| crystal | theory | result |
|---|---|---|
| Pnnm CaBr2(010) on F-43m ScPdSb(110) | r2SCAN+rVV10 with HSE06 band edges | hole barrier from CaBr2 into ScPdSb -4.13 eV; electron barrier from ScPdSb into CaBr2 1.35 eV |
| film of CdZnTe2 (100) [P-4m2] [zincblende (110)] on Li2AgSb (100) [F-43m] | r2SCAN+rVV10 with HSE06 band edges | hole barrier from CdZnTe2 into Li2AgSb -0.98 eV; electron barrier from Li2AgSb into CdZnTe2 -0.12 eV |